## reactant complex of the gas-phase reaction Mo(N(CH3)2)4 + C6H5OH → Mo(OC6H5)(N(CH3)2)3 + HN(CH3)2, singlet; second reactant: a molecular model of a phenolic hydroxyl; surface modeled: an oxidised carbon mask, or a resist
ωB97X-D3(BJ) results
Mo-N distance (bond that the reaction breaks): 1.98 Å
Mo-N Mayer bond order (bond that the reaction breaks): 0.77
H-O distance (bond that the reaction breaks): 0.99 Å
H-O Mayer bond order (bond that the reaction breaks): 0.89
Mo-O distance (bond that the reaction forms): 3.80 Å
Mo-O Mayer bond order (bond that the reaction forms): 0.00

## amorphous SiO2 with 4.1 OH per nm², reaction O-H* + O-Al(acac)2* → (O)2Al(acac)* + Hacac (later ligand exchange; following O-H* + Al(acac)3 → O-Al(acac)2* + Hacac; the grafted Al is bonded to one O of the surface), 1.45 nm² cell
r2SCAN+rVV10 results
remark: one patch of a glass that a learned potential made
zero-point correction to the activation barrier: -0.07 eV

## amorphous mixed oxide of indium, gallium and zinc in the atomic proportions 2:1:1, Ga atom (bonded to 4 O; 3.70 Å from the defect) at interstitial H (charge +1; as a hydroxyl; nearest metals Zn at 2.6 Å, In at 2.7 Å, In at 3.0 Å, In at 3.0 Å and In at 3.0 Å)
r²SCAN results
remark: such values missed their lab check; a learned potential made the glass; includes a lasting rearrangement of the glass; the sign means little, as η is near 1
quadrupole coupling C_Q of ⁷¹Ga: 11.7 MHz
field-gradient asymmetry η: 0.93

## self-trapped holes (a peroxide at charge +2) in amorphous In-Zn oxide (In:Zn = 5:1), on atoms within a few Å of a valence-band-top O site, original O–In bonds 2.16/2.16/2.25/2.49 Å, Fermi level at the conduction band minimum, vs the pristine film
HSE06 (relaxed in HSE06) results
remark: a learned potential made the glass; not checked against measurements, and a related check on crystals missed; one site in one model
formation energy (charge +2): 2.25 eV
formation energy (charge +1): 1.38 eV

## wurtzite ZnO (space group P6_3mc, #186), Li_Zn-S_O pair, charge 0, spin 1/2, about Cs symmetry, nucleus: S with 3 Zn at 2.28 to 2.30 Å and 1 Li at 2.43 Å, part of the defect and with the most spin
HSE06 results
remark: this charge is never the stable one; the isotropic part lacks core polarization
principal ³³S hyperfine value (smallest in size): -44.7 MHz
principal ³³S hyperfine value (middle in size): -44.8 MHz
principal ³³S hyperfine value (largest in size): 142 MHz

## hexagonal NbN (space group P-6m2, #187), solute Au atoms, chemical potentials bounded by the elemental phases or spontaneous vacancy formation, competing compounds not considered
r²SCAN results
remark: not checked against measurements
equilibrium activation energy of diffusion as an interstitial, from its most stable site (Nb-rich): 9.88 eV
equilibrium activation energy of diffusion as an interstitial, from its most stable site (N-rich): 12.54 eV

## P atom occupying an Zr site in amorphous Cu50Zr50, averaged over sites
RPBE on r2SCAN geometries results
remark: not checked against measurements; a learned potential made the glass; only 1 site gave a value
substitution energy (against bulk P and bulk Zr): -0.55 eV

## aqueous cleavage of the Si-Ge bond of SiH2-Ge on an edge of a ten-atom cage cut from silicon and capped with H, as on a (100) face, with Si elsewhere (a cluster model of SiGe) by F⁻, 3 additional explicit water molecules, 1 M etchant, associative mechanism
LC-ωPBE-D3(BJ)/SMD//B3LYP-D4 results
remark: this method missed its lab check
Gibbs energy of the reactant complex relative to the separated reactants (25 °C): 30.7 kJ/mol
Gibbs energy of the first transition state relative to the separated reactants (Si-F forms, 25 °C): 62.1 kJ/mol
Gibbs energy of the first intermediate relative to the separated reactants (adduct, 25 °C): 54.6 kJ/mol
Gibbs energy of the second intermediate relative to the separated reactants (with the bond broken and a new group on the center, 25 °C): 73.9 kJ/mol
Gibbs energy of the third transition state relative to the separated reactants (Si-O forms and H transfer, 25 °C): 107.7 kJ/mol
Gibbs energy of the product complex relative to the separated reactants (25 °C): 16.0 kJ/mol

## Mo (space group Im-3m, #229), ordered alloy with Pt substituting for 1 of 16 Mo atoms, Mo15Pt cell in Pm-3m, no net charge, uniaxial-stress tension in [100], other stress components zero
r²SCAN results
strain energy (at 1% tensile strain): 1.6 meV/atom
strain energy (at 2.5% tensile strain): 9.5 meV/atom
strain energy (at 5% tensile strain): 35.7 meV/atom
strain energy (at 7.5% tensile strain): 74.9 meV/atom
strain energy (at 10% tensile strain): 122.8 meV/atom
strain energy (at 11.2% tensile strain): 148.4 meV/atom

## baddeleyite (ZrO2), C_O-Hf_Zr pair, charge +3, spin 1/2, on the O site with 3 Zr at a mean 2.09 Å, about C1 symmetry, nucleus: O with 3 Zr at 2.14 to 2.20 Å and 1 Hf at 2.30 Å, 2.54 Å from the atom with the most spin
HSE06 results
isotropic ¹⁷O hyperfine coupling a: -13.0 MHz
axial ¹⁷O hyperfine coupling b (A∥ = a + 2b): -3.11 MHz
quadrupole coupling eQVzz/h of ¹⁷O: -1.07 MHz
field-gradient asymmetry η: 0.44
net spin on the atom (in its Voronoi cell): 0.023 electrons
net s spin on the atom (in its PAW sphere): 0.002 electrons

## germanium (100)-(2×1) surface passivated with one OH and one H per dimer, OH groups in a line on one side of the dimer row, reaction O-H* + Ta(NMe2)5 → O-Ta(NMe2)4* + HNMe2 (first ligand exchange), 1.28 nm² surface cell
HSE06-D3(BJ)//r2SCAN+rVV10 results
remark: r2SCAN+rVV10 missed its lab check on barriers
activation barrier (from the adsorbed state): 0.10 eV
transition-state energy (relative to the separated reactants): -0.92 eV
reverse barrier (from the adsorbed products): 1.38 eV
overall barrier (largest rise from any state to a later one, desorption included): 0.87 eV

## Ir(111)-supported In5 cluster, most stable configuration found, no reaction with the surface
r2SCAN+rVV10 results
remark: this method missed its lab check; a larger cell may hold a lower, longer shape
energy to detach one atom as an isolated adatom: 0.12 eV

## hexagonal GaN (space group P6_3mc, #186), struck N lattice atom, wurtzite, PKA bonded to 4 Ga, 192-atom supercell at 0 K, recoil direction [-0.37 1 -0.63 0.32], 20° from the direction to a bonded neighbor, impact parameter 0.7 Å with the Ga atom 1.8 Å ahead
r2SCAN molecular dynamics results
remark: not checked against measurements; may depend on the k-points and the cell's size; from the kinematics of one head-on collision with a free atom
minimum H ion energy to give the threshold recoil (for any lasting damage): 113 eV
minimum He ion energy to give the threshold recoil (for any lasting damage): 41.1 eV
minimum B ion energy to give the threshold recoil (for any lasting damage): 28.9 eV
minimum F ion energy to give the threshold recoil (for any lasting damage): 29.1 eV
minimum Ar ion energy to give the threshold recoil (for any lasting damage): 36.9 eV
minimum As ion energy to give the threshold recoil (for any lasting damage): 53.5 eV

## Sn substituting for Ga, with H added, near the a-HfO2/a-InGaZnO4 interface, 1.2 Å deep in a-InGaZnO4, measured from interface 1
HSE06 results
remark: one site in one model
net spin moment (charge state +2): 0.00 μB

## transition state in the aqueous cleavage of the Si-H bond of Si-H on the dimer of a nine-atom cage cut from Si(100) and capped with H (a cluster model of silicon) by acid hydrolysis with H3O⁺, 3 further explicit waters, etchant at 1 mol/L, direct path with no adduct; at this point: Si-O forms, Si-H breaks and H transfer
B3LYP-D4/C-PCM results
Si-H distance (bond to the leaving group): 1.706 Å
magnitude of the imaginary frequency: 883 cm-1
Si-O distance (forming bond): 1.806 Å
angle between the forming bond and the bond to the leaving group: 81 degrees

## Al(iPr-amd)Cl adsorbed on Al/Cu-terminated θ-CuAl2(101), iPr-amd: N,N'-diisopropylacetamidinate
rev-vdW-DF2 results
remark: this method missed its lab check
formation energy (against Al(s), CH4(g), NH3(g), HCl(g) and H2(g)): 3.18 eV

## zinc-blende GaAs (space group F-43m), Ta on Ga's site, charge +2, no free-carrier scattering, 1e20 defects/cm³
PBEsol (partly with r2SCAN force constants) + T-matrix and Boltzmann transport results
remark: the same calculation in r2SCAN missed its lab check on dopants that give free carriers; from a small supercell, whose images affect the defect strongly
lattice thermal conductivity at 300 K (with only the defect's mass change): 23.2 W/(m K)

## Au on W's site in amorphous Ru46W28N26, mean over sites
r²SCAN results
remark: a learned potential made the glass
Bader charge of Au: -0.28 e
Bader volume of Au: 17.9 Å³
magnetic moment of Au: 0 μB
distance from Au to its nearest atom: 2.42 Å

## a-Hf2Si2O5N2, reaction Si-O + HCl → Si-Cl + H-O of one molecule with one Si-O bond, at one Si–O–Si linkage of 176°, 1.61 Å breaking bond selected for a low-energy saddle point, target Si bonded to 3 O and 1 N, leaving O to 2 Si
r2SCAN on r2SCAN+rVV10 geometries results
remark: not checked against measurements; a learned potential made the glass; the search is unsure in glasses with a metal
energy of the molecule beside the bond before it reacts (relative to the free gas and the empty glass): 0.50 eV

## hydroxylated rutile SnO2(110) at terminal and bridging OH coverages of 4.7 and 4.7 per nm², reaction O-SnBr3* + H2O → O-SnBr2(OH)* + HBr (co-reactant's ligand exchange; following O-H* + SnBr4 → O-SnBr3* + HBr; the grafted Sn is bonded to one O and one OH of the surface), 1.29 nm² surface cell
ωB97M-V//r2SCAN+rVV10 results
remark: r2SCAN+rVV10 missed its lab check on barriers; sensitive to the slab's thickness
activation barrier (from the adsorbed state): 0.99 eV
transition-state energy (relative to the separated reactants): 0.38 eV
reverse barrier (from the adsorbed products): 0.15 eV
overall barrier (largest rise from any state to a later one, desorption included): 1.10 eV

## TiCl4 + GeH2 → Ti(GeH2Cl)Cl3 (insertion, gas phase)
r2SCAN-D4//ωB97X-D3(BJ) results
remark: the same calculation in ωB97M-V missed its lab check on transition metals' reaction enthalpies; the bond is only partly broken in the product
reaction enthalpy at 298 K: -103.2 kJ/mol

## amorphous mixed oxide of indium, gallium and zinc in the atomic proportions 5:1:3, Ga atom (bonded to 4 O; 2.94 Å from the defect) at interstitial H (charge -1; as H on metal; nearest metals In at 1.8 Å, In at 1.9 Å, Zn at 2.8 Å, Ga at 2.9 Å and Zn at 3.2 Å)
r²SCAN results
remark: not checked against measurements; a learned potential made the glass; usually not the lowest form at this charge; without the cell's charged background, about 0.2 eV higher per unit of positive charge; with the core hole its sign may differ
initial-state Ga 1s binding-energy shift (relative to its element's mean in the defect-free film): -0.20 eV
initial-state Ga 1s binding-energy shift (relative to the same atom without the defect): 0.22 eV

## amorphous In-Ga-Zn oxide (In:Ga:Zn = 3:1:2), O atom (bonded to 1 In and 2 Ga; to 2 In and 2 Ga without the defect; 3.81 Å from the defect) at an O vacancy (charge 0; the missing O was bonded to 4 In; nearest metals In at 2.0 Å, In at 2.1 Å, In at 2.2 Å, In at 2.6 Å and Ga at 3.5 Å)
r²SCAN results
remark: not checked against measurements; a learned potential made the glass; includes a lasting rearrangement of the glass; with the core hole its sign may differ
initial-state O 1s binding-energy shift (relative to its element's mean in the defect-free film): 0.58 eV
initial-state O 1s binding-energy shift (relative to the same atom without the defect): 0.09 eV

## the reaction Al(CH3CH(CH2)CH3)3* → Al(CH3CH(CH2)CH3)2* + CH3CH(CH2)CH3* on Al-terminated RuAl(100) precovered with 1.9 Me-amd per nm², 1.61 nm² cell, Me-amd: N,N'-dimethylacetamidinate
harmonic transition-state theory on rev-vdW-DF2 results
remark: this method missed its lab check on clean surfaces' barriers; the barrier may be far too high, as the path may not begin at the reactant's lowest pose; the saddle has no imaginary mode on a rigid slab; may be too fast, as any rise to the separated fragments isn't counted
log10 of the forward rate constant in s⁻¹ (200 °C): 7.3
log10 of the forward rate constant in s⁻¹ (300 °C): 8.4
log10 of the forward rate constant in s⁻¹ (400 °C): 9.2